| Compound | Case | Theory | Remark | net Mo GPC at 200 °C [atoms/nm²] |
|---|---|---|---|---|
| molybdenum thermal ALD on the Mo(110) surface by alternating Mo(C6H6)2 and O2 pulses | doses: 10 Pa for 2 s then 100 Pa for 10 s, with 5 s purges | a mean-field microkinetic model on RPBE//rev-vdW-DF2 (worse than guessing on published processes) | this model missed its lab check; the model has no sink for the precursor's carbon, so any that stays limits growth; saturation is unsure, as dense layers rebuild the surface; self-limited growth | 14 |